## B₂NP (P3m1), under biaxial strain of +1.5% in the (11-20) plane
DFT (r2SCAN) results
E_strained − E_unstrained: 6.802 meV/atom
average in-plane stress (tensile positive): 8.273 GPa

## Ir₂MoTi₃ (Cmmm), under biaxial strain of -1% in the (001) plane
MACE-MPA-0 (machine-learned potential) results
E_strained − E_unstrained: 2.871 meV/atom
average in-plane stress (tensile positive): -3.058 GPa

## Mg₂O₄Si (P-3m1), under biaxial strain of +2% in the (0001) plane
PET-OMAD-S (machine-learned potential) results
E_strained − E_unstrained: 5.814 meV/atom
average in-plane stress (tensile positive): 4.267 GPa

## SnSb2Te4 (R-3m), +1.2% biaxial strain in the (0001) plane
DFT-LDA results
E_strained − E_unstrained: 2.106 meV/atom
average in-plane stress (tensile positive): 0.880 GPa

## rock salt BrNa (Fm-3m), shear strain of +1.12% between the [110] and [001] directions
PET-OMAD-S (machine-learned potential) results
E_strained − E_unstrained: 0.095 meV/atom
σ_shear: 0.105 GPa

## CSi (Cmmm), (001) in-plane biaxial strain of +1.6%, no out-of-plane cell relaxation
r2SCAN+D3(BJ) results
E_strained − E_unstrained: 6.771 meV/atom
average in-plane stress (tensile positive): 4.657 GPa

## CaPtPb2O6 (Cmmm), +1.5% uniaxial strain along [100]
DFT (PBEsol) results
E_strained − E_unstrained: 1.587 meV/atom
uniaxial stress σ (positive in tension): 2.365 GPa

## BeS₃Te₂Zn₄ (R3m), (10-10) in-plane biaxial strain of +2%, no out-of-plane cell relaxation
PET-OMat-S (machine-learned potential) results
E_strained − E_unstrained: 7.344 meV/atom
average in-plane stress (tensile positive): 2.476 GPa